Computed values

crystal, symmetry, method, result
ordered Cd0.2Zn0.8S (11-20), #156, r2SCAN meta-GGA, γ_surf 0.4 J/m²
As5Se8, #216, r²SCAN+rVV10, net spin moment 0.0 μ_B/atom
Fe3Ba3SbSi2O14, #150, HSE06 hybrid DFT, calculated band-gap energy 4.0 eV
Li3RuO4, P2/c, r2SCAN meta-GGA, calculated band-gap energy 1.5 eV